Computed values

Ni2Sn2Sb in P21/m by r2SCAN+rVV10 (remark: doubtful: it includes the strain energy of another functional's geometry) -> ΔE_f -0.09 eV/atom